First-principles data

Within MACE-MPA-0 (machine-learned potential), substitutional boron on the carbon site (site 6 of 6) in Ge3Si5C6 in P1 (1 out of 12) is found to have an energy of substitution of -0.10 eV.
Substitutional sulfur on the selenium site (site 1 of 2) in ScSe in P63/mmc (1 out of 16) was studied in HSE, where its energy of substitution equals -0.80 eV.
Substitutional carbon on the sulfur site (2-fold site) in stibnite Sb2S3 (1 out of 24) was studied in rVV10 (remark: doubtful), where its energy of substitution equals 4.97 eV.
Within SevenNet-l3i5 (machine-learned potential), substitutional phosphorus on the oxygen site (3-fold site) in YSeO3F in P21/c (1 out of 12) is found to have an energy of substitution of 4.50 eV.